At the Meep, on r2SCAN level, TiW$_{8}$ (space group I4/mmm) shows a contrast for dense lines and spaces on the mask of 90.1 % and a best focus (BF) difference between two pitches on the photomask of 11.2 nm.
According to Meep, on r2SCAN, L21 Ni$_{2}$MnSn has a contrast for dense lines and spaces on the mask of 97.0 % and a best focus (BF) difference between two pitches on the photomask of 5.5 nm.
According to Meep, on r2SCAN, Fe$_{8}$Ni (space group I4/mmm) has a contrast for dense lines and spaces on the mask of 94.0 % and a best focus (BF) difference between two pitches on the photomask of 15.3 nm.
At the Meep, on r2SCAN level, TmMn$_{2}$ (space group P6$_{3}$/mmc) shows a contrast for dense lines and spaces on the mask of 95.5 % and a best focus (BF) difference between two pitches on the photomask of 9.2 nm.
At the Meep, on r2SCAN with the gap of HSE06 level, SnSi$_{3}$ (space group P$\bar{4}$m2) shows a contrast for dense lines and spaces on the mask of 91.1 % and a best focus (BF) difference between two pitches on the photomask of 13.8 nm.
At the Meep, on r2SCAN level, HfRuGa (space group P$\bar{6}$2m) shows a contrast for dense lines and spaces on the mask of 92.7 % and a best focus (BF) difference between two pitches on the photomask of 9.3 nm.
According to Meep, on r2SCAN, Pr$_{3}$AsSe$_{2}$ (space group P$\bar{3}$m1) has a contrast for dense lines and spaces on the mask of 97.0 % and a best focus (BF) difference between two pitches on the photomask of 5.8 nm.
At the Meep, on r2SCAN level, LiMg8Au6 (space group R-3) shows a contrast for dense lines and spaces on the mask of 95.3 % and a best focus (BF) difference between two pitches on the photomask of 17.7 nm.